DFT results

elementary step Ir(cyclo-CCHCHCHCH)(C2H4)2* → Ir(C2H4)2* + cyclo-CCHCHCHCH* on IrAl(110) (Al/Ir-terminated) by optB88-vdW//rev-vdW-DF2 (remark: the same calculation in rev-vdW-DF2 missed its lab check) => activation energy from the adsorbed reactant 0.60 eV
cyclo[C(CHCH2)CHCHCHCH]* → cyclo[C(CHCH)CHCHCHCH]* + H* on Co(0001) by RPBE//rev-vdW-DF2 => activation energy from the adsorbed reactant 0.65 eV